Computed values

Formula, Space group, System, Theory, Remark, Result
ZrSi, Cmcm, Zr-rich by 0.2 at.%, r²SCAN + transition-state theory with r²SCAN vibrations, this method missed its lab check on diffusion in compounds; a lower path may exist, Arrhenius activation energy at 300 °C of the net-transport (not tracer) diffusivity of Zr (along c) 2.56 eV; log10 of the net-transport (not tracer) diffusivity of Zr in cm²/s at 100 °C (along c) -38.5; log10 of the net-transport (not tracer) diffusivity of Zr in cm²/s at 300 °C (along c) -26.4; log10 of the net-transport (not tracer) diffusivity of Zr in cm²/s at 400 °C (along c) -23.0; prefactor of the net-transport (not tracer) diffusivity of Zr (along c) 0.0001 cm²/s; activation volume of the net-transport (not tracer) diffusivity of Zr (along c) 0.31 atomic volumes
Al3Zr, I4/mmm, "tI16 (D0_23) structure, exact stoichiometry", RPBE + transition-state theory with r²SCAN vibrations, the same calculation in r2SCAN missed its lab check on diffusion in compounds; may not be converged with the cell's size; a lower path may exist, Arrhenius activation energy at 300 °C of the net-transport (not tracer) diffusivity of Zr (along c) 4.88 eV; log10 of the net-transport (not tracer) diffusivity of Zr in cm²/s at 100 °C (along c) -65.3; log10 of the net-transport (not tracer) diffusivity of Zr in cm²/s at 300 °C (along c) -42.3; log10 of the net-transport (not tracer) diffusivity of Zr in cm²/s at 400 °C (along c) -35.9